DFT results

ordered Cd0.5Hg0.5Te in R3m, (11-20) surface, slab thickness = 4.7 Å by r2SCAN -> ionization potential (IP) 5.4 eV
CoWP in Pnma, (001) surface, 13.4 Å film by LDA -> calculated bandgap 0.0 eV
CdGeO3 ilmenite in R-3, Sb substituting for Cd, 25% Sb by r2SCAN -> a-axis length 5.071 angstrom, length of lattice vector c 16.92 angstrom, average of the 6 shortest interatomic distances from the doping site 2.745 angstrom, relative variation of the volume per atom 10.00 %
PdNiGe in P4/nmm, (100) surface, 9.0 Å film by r2SCAN -> workfunction 4.7 eV
Ga2ScN3 in Cm by MACE-MPA-0 (machine-learned potential) -> volume 13 A^3/atom
TaSiC2 in P3m1, neutral C monovacancy (site 6 of 6), 36-atom simulation cell, with respect to the elemental phases by rVV10 (remark: doubtful: it includes the strain energy of another functional's geometry) -> E_form 1.0 eV
cubic cesium lead bromide by HSE06@PBE -> calculated bandgap 2.1 eV
B2 NiAl in Pm-3m, Ga substituting for Al, 1 in 16 by PBE -> average DOS within approximately ±0.4 eV of the Fermi level 0.444 states/eV per atom
SnGeO4 in Cmmm, (100) surface, 12.9 Å film by PBEsol -> E_vac − E_CBM 7.2 eV
Zr3Cu2Zn in Fd-3m by PBEsol -> a-axis length 11.73 angstrom
chalcopyrite beryllium silicon nitride, C atom occupying a N lattice site, 1/16 substitution by PBEsol -> calculated widest band gap in the vicinity of the Fermi level 2.138 eV, calculated HOMO-LUMO energy gap ΔEHL 0.000 eV
BaMn2P2, thin (101)-oriented layer, ca. 11 Å thick, outermost phosphorus exchanged for arsenic by PBEsol -> average nearest-neighbor distance ⟨dNN⟩ 2.444 angstrom, geometric thickness (center to center of the outermost atoms) 9.988 angstrom, shortest interatomic distance between a substituted site and the remainder of the film 2.311 angstrom